First-principles data

When Pt5SiAs [P4/mmm] (on the lattice of Ni5SiAs) is calculated with DFT-PBEsol (remark: without LO-TO splitting), the top zone-centre optical mode is 452 1/cm.
When InMg2N [R-3m] is calculated with DFT-PBEsol (remark: without LO-TO splitting), the top zone-centre optical mode is 487 1/cm.
We ran rev-vdW-DF2 on Sr2AgHg [Amm2] (remark: without LO-TO splitting) and found that its top zone-centre optical mode is 117 1/cm.
We ran SevenNet-l3i5 (machine-learned potential) on ordered Zn0.5Hg0.5Te [P3m1] (+3% biaxial strain in the (11-20) plane, other dimensions held) (remark: without LO-TO splitting) and found that its top zone-centre optical mode is 148 1/cm.